Computed values

Q: What does LDA give for Pb4SeTe3 (space group P4/mmm)?
A: The formation energy per atom is -0.38 eV atom⁻¹.

Q: What does WC give for YLuTa<sub>2</sub>O<sub>8</sub> (space group C2, #5) (remark: doubtful: it includes the strain energy of another functional's geometry)?
A: The formation energy per atom is -3.40 eV atom⁻¹.

Task: estimate the PBEsol result for CdZn<sub>5</sub>S<sub>4</sub>Te<sub>2</sub> (space group Cm, #8).
Answer: formation energy per atom -0.60 eV atom⁻¹

Q: What does r²SCAN+SOC give for Ir<sub>2</sub>AgZn<sub>4</sub> (space group Cmmm, #65)?
A: The formation energy per atom is -0.21 eV atom⁻¹.

Q: What does LDA give for half-Heusler TiIrSb?
A: The formation energy per atom is -0.81 eV atom⁻¹.

Q: What does PBEsol give for LaNiZnGe (space group R3m, #160)?
A: The formation energy per atom is -0.49 eV atom⁻¹.

Q: What does r2SCAN give for HgAl<sub>2</sub>PbBr<sub>4</sub> (space group C2/m, #12)?
A: The formation energy per atom is -0.62 eV atom⁻¹.

Task: estimate the r²SCAN+rVV10 result for V<sub>2</sub>PdN (space group R3m, #160).
Answer: formation energy per atom -0.84 eV atom⁻¹

Q: What does r2SCAN give for Cs2CoCl6 (space group Fm-3m)?
A: The formation energy per atom is -1.44 eV atom⁻¹.

Task: estimate the AM05 result for NbMoSi (space group Ima2, #46) (remark: doubtful: it includes the strain energy of another functional's geometry).
Answer: formation energy per atom -0.52 eV atom⁻¹

Q: What does r²SCAN+D3(BJ) give for GaSeF (space group P2<sub>1</sub>/m, #11)?
A: The formation energy per atom is -1.51 eV atom⁻¹.

Q: What does PET-OMAD-S+D3(BJ) (machine-learned potential) give for ordered Ba<sub>2</sub>SeBr<sub>0.5</sub>Cl<sub>1.5</sub> (space group Cm, #8)?
A: The formation energy per atom is -2.39 eV atom⁻¹.

Task: estimate the PBEsol result for ordered CdSe<sub>0.25</sub>S<sub>0.5</sub>Te<sub>0.25</sub> (space group Pm, #6).
Answer: formation energy per atom -0.54 eV atom⁻¹

Q: What does SCAN give for CdInAlTe<sub>4</sub> (space group I-4, #82) (remark: doubtful: it includes the strain energy of another functional's geometry)?
A: The formation energy per atom is -0.47 eV atom⁻¹.

Q: What does HSE06 give for NaCaCdInBr<sub>6</sub> (space group R3, #146)?
A: The formation energy per atom is -1.47 eV atom⁻¹.

Q: What does LDA give for Ti<sub>5</sub>Ir<sub>4</sub>Al (space group P4/mmm, #123) (remark: doubtful: it includes the strain energy of another functional's geometry)?
A: The formation energy per atom is -0.69 eV atom⁻¹.